Compound & Case & Method & Surface deformation energy [eV] & Adsorbate preparation energy [eV] & Interaction energy of the deformed adsorbate and surface [eV] & Nonlocal correlation contribution to the adsorption energy (dispersion) [eV] \\
\hline
Al(OEt)3 adsorbed on α-cristobalite SiO2(101) with 4.9 single silanols per nm² & adsorbed without dissociation, 0.61/nm² & r2SCAN+rVV10 & 0.38 & 0.54 & -3.07 & -0.48 \\